compound  case  method  r(Re-F) at the TS, bond formed [angstrom]  Re–F separation at the saddle point (shortest of 3 bonds broken in the reaction) [angstrom]  length of the longest of 3 scissile Re-F bonds in the transition-state geometry [angstrom]  lower bound on the imaginary frequency of the first-order saddle point [1/cm]
Re(0001) bearing 1.0 terrace F per nm²  etch step *ReF3 + *F → ReF4(g) (the Re is an adatom, and takes F from the terrace), lateral cell area of 1.05 nm²  r²SCAN+rVV10  2.26  3.02  5.22  80